Computed values

Crystal & System & Functional & Remark & Dissociation energy at 0 K [eV] \\
\hline
gas-phase dissociation InEt2Cl⁺ → InEt2 + Cl⁺ & - & ωB97M-V//ωB97X-D3(BJ) & not checked against measurements & 9.04 \\
gas-phase fragmentation of precursor ion AlH(NCO)⁺ to product ion AlH⁺ and neutral NCO & - & ωB97M-V//ωB97X-D3(BJ) & not checked against measurements & 4.69 \\
breakup of free Mo(C$_{6}$H$_{6}$)$_{2}$⁺ into the C$_{6}$H$_{6}$⁺ fragment ion and its neutral partner Mo(C$_{6}$H$_{6}$) & - & ωB97M-V//ωB97X-D3(BJ) & not checked against measurements & 7.13 \\
the gas-phase dissociation TiCl(OMe)3⁺ → TiCl(OMe)2⁺ + OCH3 & - & ωB97M-V//ωB97X-D3(BJ) & not checked against measurements & 1.95 \\
reaction MoOFCl⁺(g) → MoFCl⁺(g) + O(g) & - & ωB97M-V//ωB97X-D3(BJ) & not checked against measurements & 5.86 \\
the gas-phase dissociation IrHCl3⁻ → IrHCl2 + Cl⁻ & - & ωB97M-V//ωB97X-D3(BJ) & not checked against measurements & 2.34 \\
gas-phase dissociation InMeI⁻ → InMe + I⁻ & - & ωB97M-V//ωB97X-D3(BJ) & not checked against measurements & 0.92 \\
gas-phase dissociation pyrimidine⁺ (rearranged) → C4H3N2 (SMILES [c]1cncnc1) + H⁺ & - & ωB97M-V//ωB97X-D3(BJ) & not checked against measurements & 9.05 \\
gas-phase reaction NbO$_{2}$F⁻ → NbO$_{2}$ + F⁻ & - & ωB97M-V//ωB97X-D3(BJ) & not checked against measurements & 5.11 \\
gas-phase dissociation Ru(allyl)(CO)⁻ → Ru(allyl)⁻ + CO & - & ωB97M-V//ωB97X-D3(BJ) & not checked against measurements; unsure, as CCSD(T) disagrees; a ground state's spin is unsure; spin-contaminated; lacks the spin-orbit correction & 2.53 \\
the gas-phase dissociation Et2S2⁺ → CH3CH2S⁺ (rearranged) + CH3CH2S & parent molecule: diethyl disulfide & ωB97M-V//ωB97X-D3(BJ) & not checked against measurements & 2.08 \\
reaction SiFBr⁺(g) → SiBr(g) + F⁺(g) & - & ωB97M-V//ωB97X-D3(BJ) & not checked against measurements & 13.88 \\
gas-phase dissociation GaMe(nBu)⁺ → Ga(nBu) + CH3⁺ & - & ωB97M-V//ωB97X-D3(BJ) & not checked against measurements & 5.64 \\
reaction ZnHF⁺(g) → ZnH(g) + F⁺(g) & - & ωB97M-V//ωB97X-D3(BJ) & not checked against measurements & 10.65 \\
gas-phase dissociation SnH2(iPr)⁻ → SnH2⁻ + iPr & - & ωB97M-V//ωB97X-D3(BJ) & not checked against measurements & 2.03 \\
gas-phase reaction GeFCl$_{3}$⁻ → GeCl$_{3}$ + F⁻ & - & ωB97M-V//ωB97X-D3(BJ) & not checked against measurements & 3.64 \\